First-principles data

Compound & Space group & Case & Functional & Remark & Result \\
\hline
SiH4 adsorbed on the Mo(110) surface precovered with 5.3 × 10^14 Cl atoms/cm² & - & simulation cell of 1.12 nm² in the surface plane & r2SCAN+rVV10//rev-vdW-DF2 & the same calculation in rev-vdW-DF2 missed its lab check on clean surfaces; the layer rearranges into a higher form than its reference, and a lower one may exist; it may split as it lands; an adsorbed state may be short-lived & adsorption energy difference from the bare surface (positive if weaker) 0.79 eV \\
clean W(110) & - & ordered monolayer of the phosphonic acid C6H6F9O3P (R-PO(OH)2 → RPO3H* + ½ H2, R = 1H,1H,2H,2H-perfluorohexyl), areal density 3.54 nm⁻², 1-molecule supercell & rev-vdW-DF2 & this kind of calculation missed its lab check; such tilts were far too large & chain tilt θ_t away from the perpendicular to the surface 36 ° \\
amorphous indium gallium zinc oxide with an atomic ratio of In:Ga:Zn = 10:1:1 & - & O atom (bonded to 4 In; 2.74 Å from the defect) (the lower in shift of 2 such) at an O vacancy holding one H (charge +1; as H on metal; the missing O was bonded to 4 In; nearest metals In at 2.2 Å, In at 2.2 Å, In at 2.3 Å, In at 2.3 Å and In at 3.4 Å) & DFT-r2SCAN & not checked against measurements; a learned potential made the glass; without the cell's charged background, about 0.2 eV higher per unit of positive charge; with the core hole its sign may differ & initial-state contribution to the O 1s binding energy shift from the average over O atoms in the defect-free film 0.33 eV; initial-state ΔBE(O 1s) vs. the same atom without the defect 0.34 eV \\
surface reaction CH3N(CH)NH2_ads → CH3NCH_ads + NH2_ads over Rh(111) & - & - & rev-vdW-DF2 & this method missed its lab check & reaction barrier measured from the adsorbed reactant 0.24 eV \\
Cl solute at the Σ9(221)[1-10] STGB in fcc Cu & - & solute coverage of one atom per 0.77 nm² & RPBE & only its sign in r2SCAN was checked against measurements & Rice-Wang change in work of separation per solute atom, solute at its most stable site on either fracture surface (negative if embrittling) -3.10 eV \\
4H-SiC & - & defect pair of an interstitial F atom and an interstitial O atom, 4H polytype, charge 0, spin 1/2, about Cs symmetry, nucleus: O with 1 C at 1.40 Å and 2 Si at 1.75 to 1.76 Å, part of the defect, 1.4 Å from the atom with the most spin & r2SCAN on HSE06 geometries & this charge is never the stable one; in a test radical the isotropic part was over 25% off the all-electron value & isotropic ¹⁷O hyperfine constant A_iso -38.4 MHz; anisotropic part b of the ¹⁷O hyperfine interaction (A∥ = a_iso + 2b) -10.0 MHz \\
amorphous In-Ga-Zn oxide (In:Ga:Zn = 2:3:1) & - & O atom (of a hydroxyl; neighbours Ga at 2.05 Å (which has 5 O), Ga at 2.09 Å (6 O), In at 2.38 Å (5 O); H at 0.969 Å; 0.97 Å from the defect) at interstitial H (charge -1; as a hydroxyl; nearest metals Ga at 2.3 Å, Ga at 2.4 Å, Ga at 2.5 Å, In at 2.5 Å and In at 2.8 Å) & LAK on r2SCAN geometries & such values missed their lab check; a learned potential made the glass; it may ionize in a larger cell; metals trap two of the electrons, and in HSE06 such forms are almost never as stable as charge +1 & ¹⁷O quadrupolar coupling constant C_Q -5.63 MHz; quadrupolar asymmetry parameter η_Q 0.17 \\
ZrO2 & P4_2/nmc, tetragonal & interstitial Mg atom & r2SCAN with HSE06 band edges + a polaron self-interaction correction & a lower state may be missing; such peaks were too low in GaN & emission maximum assuming radiative hole capture by a center of charge +1 4.11 eV \\
amorphous In-Zn oxide (In:Zn = 1:3) & - & O atom (bonded to 1 In and 3 Zn; 3.66 Å from the defect) at an O vacancy holding one H (charge +1; as H on metal; the missing O was bonded to 1 In and 3 Zn; nearest metals Zn at 2.0 Å, Zn at 2.0 Å, In at 2.4 Å, Zn at 2.4 Å and Zn at 3.2 Å) & DFT-r2SCAN & such values missed their lab check; a learned potential made the glass; the sign means little, as η is near 1 & ¹⁷O quadrupolar coupling constant C_Q -1.40 MHz; quadrupolar asymmetry parameter η_Q 0.90 \\
missing O atom with N added, near the boundary of amorphous Al2O3 on amorphous In3GaZn2O8 & - & 0.6 Å into the a-In3GaZn2O8 from interface 2 & HISS & one site in one model; the same calculation in HSE06 missed its lab check & E(+1/0) − E_V, with E_V of amorphous In3GaZn2O8 2.04 eV \\
gaseous triethoxyborane (B(OEt)3) & - & B atom (bonded to 3 O), isolated molecule & r2SCAN ΔSCF on r2SCAN+rVV10 geometries & - & B 1s BE (vs. E_vac, one-point calibration to experiment) 197.60 eV; B 1s core-level shift with respect to B bound to 3 Cl atoms in gaseous BCl3 -2.38 eV; ΔBE_initial(B 1s) vs. B bonded to 3 Cl in BCl3(g) -2.96 eV; final-state component ΔE_final of the B 1s shift from B bonded to 3 Cl in BCl3 gas 0.58 eV \\
the reaction Ru(MeCp)2(g) + 6 N2H4(g) → Ru(s) + 12 HCN(g) + 13 H2(g) & - & - & optB88-vdW//rev-vdW-DF2 & this method missed its lab check, putting depositions too far uphill & electronic energy of reaction 12.98 eV; ΔG_rxn (200 °C, each gas at 1 bar) -2.82 eV; ΔG_rxn (300 °C, each gas at 1 bar) -5.36 eV; ΔG_rxn (400 °C, each gas at 1 bar) -7.94 eV \\